DFT results

Within r2SCAN, NaGaF4 (space group Cmcm) is found to have a ρ_calc of 3.605 g cm⁻³, a mean nearest-neighbour (NN) spacing of 1.960 Å, a unit-cell parameter a of 3.795 Å, a b of 15.25 Å, a c of 5.372 Å and a mean Ga–neighbor distance (6 nearest neighbors) of 1.891 Å.

Ta2CS(11-20) (space group R-3m) (11.3 Å thin film) was studied in PBEsol, where its mean nearest-neighbour (NN) spacing equals 2.243 Å, its film thickness (nucleus to nucleus) equals 9.931 Å and its smallest interatomic separation equals 2.082 Å.